Calculated properties

trigonal Ga₃As₂Sb (space group P3m1) (applied [11-20]–[1-100] shear of +4.5%) was studied in GGA-PBEsol, where its strain energy Es equals 5.649 meV per atom and its τ equals 1.689 GPa.

Within MACE-MPA-0 (machine-learned potential), orthorhombic TaNbO₅ (space group Pmm2) (applied [100]–[010] shear of +3.6%) is found to have a strain energy Es of 1.393 meV per atom and a τ of 0.845 GPa.

Within SevenNet-l3i5 (machine-learned potential), PbS2 (space group I4/mcm) (+1% biaxial strain in the (100) plane, other dimensions held) is found to have a strain energy Es of 1.451 meV per atom and a half-trace of the in-plane stress tensor (compression negative) of 0.928 GPa.

Ti2ZrSnO8 (space group I-4) (+1.2% uniaxial strain along [001]) was studied in PET-OMAD-S+D3(BJ) (machine-learned potential), where its strain energy Es equals 1.035 meV per atom and its axial stress under uniaxial loading (tensile positive) equals 2.573 GPa.